formula & symmetry & system & functional & remark & result \\
\hline
CaTaIr & P4/nmm, #129 & (101)-oriented surface, 15.0 Å film & GGA-PBEsol & - & mean density of states in a window of roughly ±0.2 eV centred on E$_F$ 0.833 states/eV per atom \\
MgMoN2 & P63/mmc & Fe substituting for Mo, 1 in 8 & r2SCAN-L & - & calculated HOMO-LUMO gap 0.000 eV \\
Ba2MgAu & R3m & (11-20) surface, 4.7 Å film & r2SCAN+SOC & - & work function 2.50 eV \\
AgCu4AuSn2 & Amm2 & neutral Cu-on-Au antisite, 32-atom cell, from the pure elements & BEEF-vdW & doubtful: it includes the strain energy of another functional's geometry & formation energy E$_f$ -0.10 eV \\
Y2Sc3SiTe5 & C2/m & - & GGA-PBEsol & - & E$_{form}$ -1.21 eV atom⁻¹ \\
Co$_2$ZnSn$_4$ & R$\bar{3}$m, #166 & (10$\bar{1}$1)-oriented surface, 10.8 Å film & r²SCAN & - & mean density of states in a window of roughly ±0.2 eV centred on E$_F$ 0.653 states/eV per atom \\
MgV$_2$O$_4$ & R3m, #160 & neutral Vac$_\text{Mg}$ (6-fold site), 28-atom cell, from the pure elements & r²SCAN & doubtful: it includes the strain energy of another functional's geometry & formation energy E$_f$ 3.72 eV \\
Ga4SeSTe4 & Cm & - & r2SCANh & doubtful: it includes the strain energy of another functional's geometry & ΔE$_{mix}$ vs. Imm2 Ga$_2$SeTe$_2$ and Imm2 Ga$_2$STe$_2$ 0.704 meV/atom \\
Hf$_2$TaNb$_3$N$_6$ & P3m1, #156 & neutral V$_\text{Hf}$ (site 1 of 2), 48-atom cell & GGA-PBEsol & - & mean density of states in a window of roughly ±0.4 eV centred on E$_F$ 0.283 states/eV per atom \\
Pt$_4$SSe$_5$Te$_2$ & P1, #1 & neutral S$_\text{Pt}$ (site 4 of 4), 24-atom cell, from the pure elements & HSE & doubtful: it includes the strain energy of another functional's geometry & formation energy E$_f$ 3.24 eV \\
KPO$_2$H$_2$ & C2/c, #15 & neutral V$_\text{O}$, 24-atom cell & HSE & - & mean outward displacement of first-shell atoms from the defect site -0.241 Å; maximum atomic displacement in the host lattice 0.301 Å \\
orthorhombic AgGaS$_2$ & - & (010)-oriented surface, 4.0 Å film & GGA-PBEsol & - & γ$_{surf}$ 0.37 J/m^2 \\